When Sn_Ga-H complex near the a-HfO₂/a-InGa₃Zn₂O₈ interface (2.6 Å deep in a-InGa₃Zn₂O₈, measured from interface 1) is calculated with hybrid DFT (HSE06) (remark: one site in one model; binding against interstitial H probably comes from the glass's unlike sites, not an attraction; includes a wider rearrangement of the stack; not checked against measurements), the Eb (positive if bound) vs. interstitial H 4.9 Å into amorphous InGa₃Zn₂O₈, EF at mid-gap of amorphous InGa₃Zn₂O₈ is 0.38 eV.